Simulation summary

formula	case	functional	remark	result
hydrogenated a-SiCN containing 39 atom % H (Si36N22C28H54 supercell)	reaction Si-H + H2 → Si-H + H2 of one molecule with one Si-H bond, attack at Si bearing 1 H, 2 N and 1 C, leaving H attached to 1 Si, at one 1.49 Å bond selected for a low-energy TS	transition-state theory on r²SCAN+rVV10	not checked against measurements; the glass is a bond-switching model; other bonds change too; rough, as the saddle's unstable mode wasn't resolved; no tunnelling or back reaction	common logarithm of the preexponential factor A in s⁻¹ (T = 25 °C, zero-point contribution included) 10.5; log10 of the first-order rate constant in s⁻¹ at 400 °C for a molecule adjacent to the bond -8.0; base-10 logarithm of the per-bond reaction rate in s⁻¹ under equilibrium with the gas phase (p = 1 bar, T = 400 °C) -10.3; common logarithm of the preexponential factor A in s⁻¹ (T = 400 °C, zero-point contribution included) 10.3; log10 of the first-order rate constant in s⁻¹ at 900 °C for a molecule adjacent to the bond -0.3; base-10 logarithm of the per-bond reaction rate in s⁻¹ under equilibrium with the gas phase (p = 1 bar, T = 900 °C) -2.6
atomic Cl on the Ni/Si-terminated NiSi(010) surface	axes b < a < c, 1.7 Cl atoms/nm², most stable site	rev-vdW-DF2	-	lowest of the three vibrational frequencies of Cl (host atoms fixed) 71 cm-1; middle of the three vibrational frequencies of Cl (host atoms fixed) 88 cm-1; Cl local vibrational mode (LVM) frequency, highest of three, host frozen 289 cm-1
reaction Co(iPr-dad)2(g) + Al(CH3)3(g) → CoAl(s) + 5 CH3CCH(g) + 4 HCN(g) + 17/2 H2(g)	iPr-dad: 1,4-diisopropyl-1,4-diazabutadiene	ωB97M-V with measured sublimation enthalpies and rev-vdW-DF2's formation energy of the solid	this method missed its lab check	enthalpy of reaction at 298 K 15.31 eV
amorphous In-Ga-Zn oxide (In:Ga:Zn = 4:2:3)	O atom (bonded to 1 In and 2 Zn at 1.89 to 2.02 Å), defect-free, quenched sample 1	r2SCAN	such values missed their lab check; a learned potential made the glass	oxygen-17 quadrupolar coupling C_Q 4.73 MHz; asymmetry parameter of the nuclear quadrupole interaction 0.15
CHCHCO* on Co(0001)	-	optB88-vdW//rev-vdW-DF2	the same calculation in rev-vdW-DF2 missed its lab check	formation energy (gas-phase references: CH4, H2O, H2) 3.56 eV
AlN(0001) slab in which three of every four top aluminum atoms carry NH2 and the fourth carries NH3	reaction Ru(tmm)(CO)3 → Ru(tmm)(CO)2* + CO (Ru(tmm)(CO)3 = tricarbonyl(trimethylenemethane)ruthenium), 1.00 nm² supercell	r²SCAN+rVV10	this method missed its lab check on barriers; the polar slab has an unscreened field; the saddle may be that of another motion	activation barrier from the adsorbed state 1.81 eV; apparent barrier (transition state vs. separated reactants) 1.28 eV
a-TiO2 (4.1 OH/nm²)	HfCl4 adsorbed on a full inhibitor layer of butanethiol (bound by BuSH + OH* → C4H9S* + H2O; 2.7 per nm²), less one molecule per cell,, 1.46 nm² supercell	r²SCAN+rVV10	not checked against measurements; one patch of a glass that a learned potential made	molecular adsorption energy (negative if bound) -2.03 eV
TiAl3-type TaPd3	J ∥ [1-10] on (111), single crystal, Fuchs-Sondheimer-type diffuse surfaces with p = 0	r²SCAN + a Boltzmann size-effect model	not checked against measurements; its bulk resistivity comes from a calculation that missed its lab check	film resistivity ρ at t = 5 nm, T = 295 K 25.0 micro-ohm cm; film resistivity ρ at t = 10 nm, T = 295 K 17.4 micro-ohm cm; film resistivity ρ at t = 20 nm, T = 295 K 13.1 micro-ohm cm
sapphire (alumina)	Mg-for-Al substitution, charge +1, spin 1, about C1 symmetry, nucleus: O with 3 Al at 1.84 to 1.92 Å and 1 Mg at 1.96 Å, 4.25 Å from the atom with the most spin	DD-PBE0 on HSE06 geometries	the sign means little, as η is near 1	oxygen-17 quadrupole coupling constant (QCC) 1.95 MHz
the gas-phase ion-pair formation e⁻ + Al(CF3)Cl → Al(CF3)⁺ + Cl⁻ + e⁻	-	r²SCAN-D4//ωB97X-D3(BJ)	not checked against measurements	minimum energy thermochemically required for the reaction at 0 K 8.60 eV
gas-phase dissociative ionization e⁻ + Mo(tBu)Cl5 → Mo(tBu)Cl4 + Cl⁺ + 2 e⁻	-	B2GP-PLYP-D3(BJ)//ωB97X-D3(BJ)	not checked against measurements; the neutral has a lower form	minimum energy thermochemically required for the reaction at 0 K 14.53 eV
gas-phase reaction Al(C2H5)2Cl → AlH(C2H5)Cl + C2H4	-	optB88-vdW//PBE0-D3(BJ)	the same calculation in ωB97M-V missed its lab check on main-group barriers	single-step activation enthalpy at 298 K 117.0 kJ/mol
diamond cubic silicon	substitutional N next to substitutional B, charge-state-specific ground-state geometry	HSE06	-	variation in defect formation energy with Fermi level at the top of the valence band, charge state -1, isotropic volume change of -1.5% -294 meV; variation in defect formation energy with Fermi level at the top of the valence band, charge state -1, isotropic volume change of +1.5% 278 meV; E_f(ε) − E_f(0) for charge state q = -1 with E_F at the VBM, biaxial strain ε = -2% in the (001) plane, most favorable orientation -622 meV; strain-induced shift in formation energy for the lowest-energy defect orientation, uniaxial stress along [110], -1% strain, q = -1, E_F = E_VBM -266 meV; strain-induced shift in formation energy for the lowest-energy defect orientation, uniaxial stress along [110], +1% strain, q = -1, E_F = E_VBM -11 meV
reaction Ni(EtCp)2* → Ni(cyclo[C(CHCH3)CHCHCHCH])(EtCp)* + H* on Ni-terminated δ-Ni2Si(100) (axes b < a < c)	-	r²SCAN+rVV10//rev-vdW-DF2	the same calculation in rev-vdW-DF2 missed its lab check	E_TS − E_IS, with the adsorbed reactant as initial state 0.62 eV; apparent activation barrier, referenced to the gas-phase reactant -1.39 eV
the Σ57 (558)[1-10] symmetric tilt grain boundary in bcc W	-	r2SCAN	not checked against measurements	work of separation per unit area 5.45 J m⁻²
amorphous SiO2	reaction Si-O + HCl → Si-Cl + H-O of one molecule with one Si-O bond, at one 1.63 Å bond picked for a low transition state, with the attacked Si bonded to 4 O, and the leaving O to 2 Si at an angle of 122° to the bond	PBE0-D3(BJ) on r²SCAN+rVV10 geometries	barely checked against measurements; a learned potential made the glass; probably about 0.2 eV too low, to judge by coupled cluster on molecules; the highest of 2 saddles	E_TS (vs. free gas + empty glass) 0.76 eV; energy barrier relative to the most stable pre-reaction complex at the bond 1.21 eV